DFT results

Within PET-MAD-S 1.6 (machine-learned potential), AlB2P2As (space group C2) is found to have a V/N of 15 Å3/atom.

RbNiInCl6 (space group P312) was studied in HSE06, where its V/N equals 30 Å3/atom.